Sc/P co-substituted Hf<sub>0.5</sub>Zr<sub>0.5</sub>O<sub>2</sub> (monoclinic, P21/c) with cation fractions of 9.38% and 9.38%, respectively, unstressed, disorder represented by a single Hf<sub>13</sub>Zr<sub>13</sub>Sc<sub>3</sub>P<sub>3</sub>O<sub>64</sub> quasirandom cell
functional: r²SCAN
remark: not checked against measurements
mean optical permittivity: 4.43

Sc/W co-doped tetragonal ZrO<sub>2</sub> (P42/nmc) with 6.25% Sc and 3.12% W on the cation sites, unstressed, disorder represented by a single Zr<sub>29</sub>Sc<sub>2</sub>WO<sub>64</sub> quasirandom cell
functional: LDA
remark: not checked against measurements; the cell is held, and may deform if free
mean optical permittivity: 5.62

Ca/W co-doped tetragonal HfO<sub>2</sub> (P42/nmc) with 6.25% Ca and 6.25% W on the cation sites, unstressed, disorder represented by a single Hf<sub>28</sub>Ca<sub>2</sub>W<sub>2</sub>O<sub>64</sub> quasirandom cell
functional: HSE
remark: not checked against measurements; the tetragonal cell is distorted, and is tetragonal only on average
mean optical permittivity: 4.40

Pca2_1 Hf<sub>0.5</sub>Zr<sub>0.5</sub>O<sub>2</sub>:(Gd,Ge) with 6.25% Gd and 3.12% Ge on the cation sublattice and 1.56% charge-compensating V_O on the O sublattice, unstressed, disorder represented by a single Zr<sub>15</sub>Hf<sub>14</sub>Gd<sub>2</sub>GeO<sub>63</sub> quasirandom cell
functional: HSE
remark: not checked against measurements
mean optical permittivity: 4.47

HfO<sub>2</sub>:C in the monoclinic P21/c phase, C on 1.56% of the anion sublattice, compensating V_O on 1.56% of sites, Hf<sub>32</sub>CO<sub>62</sub> supercell, cell shape and volume relaxed to zero stress
functional: GGA-PBEsol
remark: not checked against measurements
mean optical permittivity: 5.07

polar orthorhombic (Pca21) Hf0.5Zr0.5O2 with La on 9.38% of the cation sites and V on 9.38% of the cation sites, stress-free, one quasi-random Hf13Zr13La3V3O64 cell
functional: GGA-PBEsol
remark: not checked against measurements; the polar phase is strongly distorted
mean optical permittivity: 5.51

Se-substituted tetragonal Hf<sub>0.5</sub>Zr<sub>0.5</sub>O<sub>2</sub> (P42/nmc) with Se on 6.25% of the anion sites, unstressed, disorder represented by a single Hf<sub>16</sub>Zr<sub>16</sub>O<sub>60</sub>Se<sub>4</sub> quasirandom cell
functional: r²SCAN
remark: not checked against measurements; the tetragonal cell is distorted, and is tetragonal only on average
mean optical permittivity: 5.33

La/Mo co-substituted HfO<sub>2</sub> (monoclinic, P21/c) with cation fractions of 12.5% and 6.25%, respectively, unstressed, disorder represented by a single Hf<sub>26</sub>La<sub>4</sub>Mo<sub>2</sub>O<sub>64</sub> quasirandom cell
functional: LDA
remark: not checked against measurements; the monoclinic phase is strongly distorted
mean optical permittivity: 5.25